We ran ωB97M-V/SMD//B3LYP-D4 on the aqueous Si(OH)3-OSi(OH)2F + H3PO4 reaction (Si–O cleavage, SiO2 cluster model) (1 M etchant, 3 more waters treated explicitly, associative channel) (remark: this method missed its lab check; the change with temperature is unreliable) and found that its ΔG‡ at 80 °C (maximum rise in G from the reactants or any prior minimum) is 85.4 kJ mol⁻¹, its log10 of the reaction rate per bond in 1/s from the Eyring equation at 80 °C with 1 M etchant is 0.2, its ΔG‡ at 160 °C (maximum rise in G from the reactants or any prior minimum) is 105.1 kJ mol⁻¹ and its log10 of the reaction rate per bond in 1/s from the Eyring equation at 160 °C with 1 M etchant is 0.3.
We ran r²SCAN on an In atom (bonded to 6 O; to 5 O without the defect; 2.97 Å from the defect) at an O vacancy (charge +2; the missing O was bonded to 3 In; nearest metals In at 2.1 Å, In at 2.3 Å, In at 2.4 Å, In at 3.0 Å and In at 3.2 Å) in amorphous indium gallium zinc oxide with an atomic ratio of In:Ga:Zn = 5:1:6 (remark: not checked against measurements; a learned potential made the glass; without the cell's charged background, about 0.2 eV higher per unit of positive charge; with the core hole its sign may differ) and found that its In 1s BE shift (initial state only) vs. mean In BE of the defect-free film is 0.21 eV and its In 1s binding energy shift without final-state effects, relative to the same atom in the absence of the defect is -0.17 eV.
We ran r2SCAN+rVV10 on W/Au(111) (single adatom, 1.5% biaxial compression) (remark: this method missed its lab check on metal adatoms; one such structure, met by chance) and found that its E_ad from the free atom, after surface incorporation or rearrangement is -4.856 eV.
We ran r2SCAN+rVV10 on r2SCAN geometries on (111) cleavage through a layer of substitutional Sn on Ir sites in Ir (Fm-3m) (3.91 Sn atoms/nm² (1 per 4 primitive surface cells), charge-neutral supercell, cleaved between atomic layers 2.22 Å apart) (remark: the same calculation in r2SCAN missed its lab check) and found that its relaxed ΔW_sep per Sn atom (bulk-to-surface E_seg, negative if embrittling) is -1.81 eV and its relative shift of the relaxed separation work from the pure-crystal value is -19.3 %.
When an In atom (neighbours O at 2.06, 2.13, 2.14, 2.20 and 2.24 Å; nearest metal Ga at 3.05 Å; 2.21 Å from the defect) at an O vacancy (charge +2; the missing O was bonded to 1 In and 2 Ga; nearest metals Ga at 2.1 Å, In at 2.2 Å, Ga at 2.6 Å, Ga at 2.8 Å and In at 3.6 Å) in amorphous In-Ga oxide (In:Ga = 2:1) is calculated with LAK ΔSCF on r2SCAN geometries (remark: not checked against measurements; a learned potential made the glass; includes a lasting rearrangement of the glass; without the cell's charged background, about 0.2 eV higher per unit of positive charge), the ΔE_B(In 3d) with respect to the pristine-film In average is 0.56 eV.
When a C atom (in C2H5; bonded to 2 H and C, and to 3 Co of the surface) of the adsorbed product of the step ZnEt2 → ZnEt* + Et* on bare (0001)-oriented cobalt surface (surface coverage 1.19 nm⁻²) is calculated with r2SCAN ΔSCF on r2SCAN+rVV10 geometries (remark: its lab check passed, but had no case like this; the product may have lower forms), the E_B(C 1s) (E_F = 0, calibrated to one experimental line) is 284.04 eV.
When a substitutional selenium impurity at the oxygen site (Se_O) in monoclinic ZrO2 (charge +3, spin 1/2, on the O site with 3 Zr at a mean 2.09 Å, about C1 symmetry, nucleus: Se with 2 O at 1.90 to 2.04 Å and 4 Zr at 2.58 to 3.03 Å, part of the defect and with the most spin) is calculated with DD-PBE0 on HSE06 geometries (remark: this charge is never the stable one; the isotropic part lacks core polarization), the A_iso(⁷⁷Se) is 832 MHz and the ⁷⁷Se dipolar hyperfine constant T (A∥ = A_iso + 2T) is 273 MHz.
When the etch step (*O)4Si + HCl(g) → (*O)3SiCl + *OH (HCl breaking the Si-O back bond) on bare α-quartz SiO2(0001), closed by siloxane bridges (1.44 nm² cell) is calculated with r2SCAN+rVV10 (remark: charges from the smooth valence density), the total Bader charge of the gas-derived atoms in the adsorbed product state is -0.06 e.
We ran r2SCAN+rVV10 on a shorted capacitor of polar (Pca21) Hf0.5Zr0.5O2 (001) on Ti-ended TiN(111) and under Mo(110) (8 cation planes thick, ordered alloy, rock-salt TiN and bcc Mo strained to fit the film, abrupt single-domain model, polarization counted from cubic fluorite, polarized toward the top interface, planes counted from the interface that the polarization points away from) (remark: not checked against measurements) and found that its LDOS at E_F (cation plane 1) is 0.19 per eV per cation, its LDOS at E_F (cation plane 2) is 0.0086 per eV per cation, its LDOS at E_F (cation plane 3) is 0.00094 per eV per cation, its LDOS at E_F (cation plane 4) is 7.7e-05 per eV per cation, its LDOS at E_F (cation plane 5) is 5.1e-05 per eV per cation and its LDOS at E_F (cation plane 6) is 0.00070 per eV per cation.
When the reaction BH3 → BH2* + H* (dissociative adsorption) on bare Ta(110) facet (1.23 nm² simulation cell) is calculated with r2SCAN+rVV10, the R(B-H) in the transition-state geometry, bond broken is 1.73 angstrom and the lower bound on the imaginary frequency of the transition state is 654 cm⁻¹.
We ran PBEsol on r2SCAN geometries on vacancy-assisted indium migration in ScAl (Pm-3m) (on the Al sublattice, in a pair with one Al vacancy) (remark: not checked against measurements; an upper bound; activation energies built on it missed their lab check) and found that its 3D migration barrier is 2.57 eV and its energy of the highest solute–vacancy exchange transition state above the lowest-energy solute–vacancy pair is 2.48 eV.
We ran r²SCAN on In2O3 (Ia-3) doped with molybdenum to 9.5×10²⁰ cm⁻³ (3.12% of the indium sites) (periodic supercell, dopant charge state q = 0, site next to 6 O, undoped r2SCAN cell parameters, site point group -3, SOC not included) (remark: the same calculation in HSE06 missed its lab check; another form is close in energy, and other methods may prefer it; dopant states pin the Fermi level, so the carrier count is an estimate) and found that its band-filling shift of the absorption edge for as many electrons in the rigid bands of the dopant-free host is 0.539 eV, its optical effective mass m*_opt from rigidly filling the undoped host's conduction band with as many electrons is 0.281 m0 and its ħω_p (unscreened, undoped host in the RBA, equal electron density) is 1.01 eV.